Computed values

antiferrodistortive SrTiO$_3$, Re incorporated on the Ti sublattice, charge 0, spin 3/2, about C4h symmetry, nucleus: Re with 6 O at 1.99 Å, part of the defect and with the most spin | DD-PBE0 on HSE06 geometries (remark: some of the distortion may be the host's own) | N↑ − N↓ in the atom's Voronoi cell 1.857 electrons
MgF$_2$ (110) surface, reaction Mg* + 2 F* + 2 Htfac(g) → Mg vacancy + Mg(tfac)2(g) + 2 HF(g) (tfac = trifluoroacetylacetonate) at a top Mg atom (originally bonded to 5 F), 1.58 nm² cell | r²SCAN+rVV10 (remark: this method missed its lab check on which materials etch) | total reaction energy per atom removed 4.51 eV
amorphous GeS$_2$ network, reaction S-S + H2O → S-OH + H-S of one molecule with one S-S bond, at one 2.05 Å bond picked as typical, with the attacked S bonded to 1 S and 1 Ge, and the leaving S to 1 S and 1 Ge at an angle of 101° to the bond | PBE0-D3(BJ) on r²SCAN+rVV10 geometries (remark: a learned potential made the glass) | calculated E$_g$(Γ) before the molecule arrives 3.00 eV | calculated supercell band gap at Γ with the unreacted molecule nearby 3.01 eV | calculated zone-center band gap of the reacted supercell 3.07 eV
CCHCHCHCCHCHC* → CHCHCCHCHCHC* + C* on Pt(111) | r²SCAN+rVV10//rev-vdW-DF2 (remark: the same calculation in rev-vdW-DF2 missed its lab check) | transition-state energy relative to the adsorbed reactant 1.36 eV
regular Si-Si bond with an added O atom near the SiO$_2$/Si$_{0.5}$Ge$_{0.5}$(001) interface, Si$_{0.5}$Ge$_{0.5}$ strained to Si, 1.6 Å into the Si0.5Ge0.5 from interface 1 | r²SCAN (remark: one site in one model; shallow levels aren't counted) | charge state stable throughout the band gap of Si$_{0.5}$Ge$_{0.5}$ 0.00 e
gas-phase reaction WOCl4(AsH3) → WOCl4 + AsH3 | a collision-limit estimate on ωB97M(2)//PBE0-D3(BJ) (remark: not checked against measurements) | log10 k$_∞$ (s⁻¹), upper bound, 200 °C 12.8
reaction H2* → 2 H* on Ni-terminated δ-Ni2Si(100) (axes b < a < c) precovered with 13.4 Si per nm², 1.05 nm² cell | harmonic transition-state theory on rev-vdW-DF2 (remark: this method missed its lab check on clean surfaces' barriers) | log10 of the forward rate constant in s⁻¹ at 200 °C 3.0 | log10 of the forward rate constant in s⁻¹ at 300 °C 4.2 | log10 of the forward rate constant in s⁻¹ at 400 °C 5.0 | log10 of the reaction probability per gas-surface collision at 300 °C -7.3
indium gallium oxide (amorphous, 1 In per 5 Ga), O atom (bonded to 1 In and 2 Ga; 3.92 Å from the defect) at an O vacancy holding one H (charge -1; as H on metal; the missing O was bonded to 1 In and 2 Ga; nearest metals Ga at 1.3 Å, Ga at 1.8 Å, In at 2.4 Å, Ga at 3.1 Å and Ga at 3.6 Å) | r²SCAN (remark: not checked against measurements; a learned potential made the glass; the structure isn't a minimum in HSE06; it may ionize in a larger cell; metals trap two of the electrons, and in HSE06 such forms are almost never as stable as charge +1; without the cell's charged background, about 0.2 eV higher per unit of positive charge; with the core hole its sign may differ) | initial-state chemical shift of the O 1s binding energy from its mean in the defect-free film 0.28 eV | O 1s binding energy shift in the initial-state approximation, relative to the same atom without the defect -0.03 eV
amorphous 2:1:3 indium-gallium-zinc oxide, O atom (bonded to 3 In and 1 Zn; 3.86 Å from the defect) at an O vacancy (charge 0; the missing O was bonded to 2 In and 2 Zn; nearest metals In at 1.3 Å, Zn at 2.1 Å, In at 2.4 Å, Zn at 3.1 Å and Zn at 3.1 Å) | LAK on r²SCAN geometries (remark: such values missed their lab check; a learned potential made the glass) | ¹⁷O quadrupolar coupling constant C_Q 3.27 MHz
alpha-Al$_2$O$_3$, S incorporated on the O sublattice, charge +1, spin 1/2, about C2 symmetry, nucleus: S with 4 Al at 2.13 to 2.28 Å, part of the defect and with the most spin | PBEsol on HSE06 geometries (remark: this charge is never the stable one) | quadrupole coupling constant (QCC) eQV_zz/h for sulfur-33 -34.0 MHz | N↑ − N↓ in the atom's Voronoi cell 0.540 electrons
sinoite (Si$_2$N$_2$O), Ag$_{i}$ diffusion, path: the lowest for long-range travel along one line, charge +1 | HSE06 (remark: not checked against measurements) | diffusion energy barrier 0.64 eV | migration volume (positive if pressure raises the barrier) 5.2 Å³ | slope of migration energy vs. tensile biaxial strain in the (001) plane -82 meV/% | strain derivative of the migration barrier for uniaxial stress along [100] (tensile strain positive) 11 meV/%
monoclinic HfO2 in P21/c, S on O's site next to S on O's site, charge +2, on the O site with 3 Hf at 2.04 to 2.14 Å, atom: Hf with 6 O at 2.01 to 2.86 Å and 2 S at 2.42 to 2.49 Å, 2.4 Å from the defect | r²SCAN | net Bader charge on Hf in the ground state 2.46 e | change in Hf Bader charge relative to the perfect crystal -0.19 e
monoclinic (P21/c) Hf0.75Zr0.25O2 with Gd on 6.25% of the cation sites and compensating vacancies on 1.56% of the O sites, stress-free, one quasi-random Hf23Zr7Gd2O63 cell | LDA (remark: not checked against measurements) | shortest pseudocubic lattice parameter 5.097 Å | middle pseudocubic lattice parameter 5.159 Å | longest edge of the pseudocubic cell 5.254 Å
O vacancy near the o-HfO$_2$(100)/a-SiO$_2$ interface, 0.4 Å into the orthorhombic HfO2 from interface 2, at a site bonded to 2 Hf | TASK (remark: one site in one model; shallow levels aren't counted) | stable charge q for E$_F$ at the VBM of orthorhombic HfO$_2$ 2 e | lowest-formation-energy charge state at the CBM of orthorhombic HfO$_2$ -2 e
the reaction CH3CNCH2* → CH3C* + CH2N* on Al/Cu-terminated θ-CuAl2(101) | harmonic transition-state theory on optB88-vdW//rev-vdW-DF2 (remark: the same calculation in rev-vdW-DF2 missed its lab check on barriers; a lower minimum than the products' lies just after the saddle) | log10 of the site-normalized backward rate constant in s⁻¹ at unit coverages, 300 °C 3.0
aluminum nitride AlN, Mg incorporated on the Al sublattice adjacent to Ti incorporated on the Al sublattice, in its lowest form at each charge | r²SCAN (remark: not checked against measurements) | V$_{rel}$ (q = 0) 7.3 Å³ | dE_f/dε for biaxial strain in the (001) plane, tension positive, q = 0 -196 meV/% | strain derivative of the defect formation energy under uniaxial tension along [100], charge state 0 -70 meV/%
P-4m2 GaAlAs$_2$ doped with 1.4×10²¹ cm⁻³ Be (12.5% of the Ga sites), ordered alloy, periodic array of neutral dopants, at the undoped r2SCAN lattice, no spin-orbit coupling | HSE06 on r²SCAN geometries (remark: this method missed its lab check) | energy upshift ΔE of the fundamental absorption edge 0.415 eV | hole Drude effective mass 0.497 mₑ | intraband plasma frequency 1.95 eV
amorphous form of In$_2$O$_3$, O atom (bonded to 4 In; 3.41 Å from the defect) at an O vacancy (charge +2; the missing O was bonded to 4 In; nearest metals In at 2.3 Å, In at 2.5 Å, In at 2.5 Å, In at 2.7 Å and In at 3.7 Å) | LAK on r²SCAN geometries (remark: such values missed their lab check; a learned potential made the glass) | ¹⁷O quadrupolar coupling constant C_Q 1.89 MHz
gallium zinc oxide (amorphous, 1 Ga per 2 Zn), O atom (bonded to 1 Ga and 3 Zn; to 1 Ga and 2 Zn without the defect; 3.36 Å from the defect) at an O vacancy holding one H (charge -1; as H on metal; the missing O was bonded to 1 Ga and 3 Zn; nearest metals Ga at 1.8 Å, Zn at 2.1 Å, Zn at 2.2 Å, Zn at 2.8 Å and Zn at 3.2 Å) | LAK on r²SCAN geometries (remark: such values missed their lab check; a learned potential made the glass; metals trap two of the electrons, and in HSE06 such forms are almost never as stable as charge +1) | ¹⁷O quadrupolar coupling constant C_Q 4.11 MHz
amorphous Ga-Zn oxide (Ga:Zn = 1:1), Ga atom (bonded to 6 O; 2.73 Å from the defect) at interstitial H (charge +1; as a hydroxyl; nearest metals Ga at 2.3 Å, Ga at 2.3 Å, Zn at 2.4 Å, Ga at 2.7 Å and Zn at 3.0 Å) | HSE06 on r²SCAN geometries (remark: such values missed their lab check; a learned potential made the glass; includes a lasting rearrangement of the glass) | ⁷¹Ga quadrupolar coupling constant C_Q 10.2 MHz
hydroxylated α-quartz SiO$_2$(10$\bar{1}$0) with 7.6 vicinal silanols nm⁻², etch step (*O)Si(OH)3 + H2O(g) → *OH + Si(OH)4(g) (H2O breaking the last Si-O back bond, with a neighbouring group of the surface as the proton's relay; once the site has reacted with 2 H2O), 1.31 nm² cell | transition-state theory on HSE06-D3(BJ)//r²SCAN+rVV10 with a CCSD(T) cluster correction (remark: r2SCAN+rVV10 missed its lab check on barriers) | log10(r/s⁻¹) for barrier crossing per vacant site from the gas at 1 Torr and 25 °C -22.6 | log10(r/s⁻¹) for barrier crossing per vacant site from the gas at 1 Torr and 250 °C -12.4 | log10(r/s⁻¹) for barrier crossing per vacant site from the gas at 1 Torr and 600 °C -6.9 | base-10 logarithm of the first-order rate constant in s⁻¹ for reaction of the adsorbed reactant at 25 °C -22.4 | base-10 logarithm of the first-order rate constant in s⁻¹ for reaction of the adsorbed reactant at 250 °C -7.4 | base-10 logarithm of the first-order rate constant in s⁻¹ for reaction of the adsorbed reactant at 600 °C 0.5
amorphous SiOCN with 11% H and one added Ge atom, charge 0, mean over cells | PBEsol on r²SCAN geometries (remark: not checked against measurements; the glass is a bond-switching model; a lower path may be missing) | migration barrier over 10 Å from the lowest-energy site 2.54 eV
titanium aluminum carbide Ti$_2$AlC in P6$_3$/mmc, #194, Sn$_{i}$ diffusion | optB86b-vdW on r²SCAN geometries (remark: not checked against measurements) | E$_m$ in the (001) plane 1.13 eV | upper bound on the migration barrier for three-dimensional diffusion 9.41 eV | transition-state solution energy of Sn, highest saddle, vs. elemental bulk Sn 1.38 eV
TaN (WC prototype), (11$\bar{2}$1) twin boundary, O interstitial, most stable site, one solute atom per 0.66 nm² | r²SCAN | r$_{min}$(O–Ta) measured from the solute 1.89 Å | r$_{min}$(O–N) measured from the solute 2.25 Å | QTAIM charge of the O solute -1.22 e | Voronoi volume V$_V$ of solute O 9.8 Å³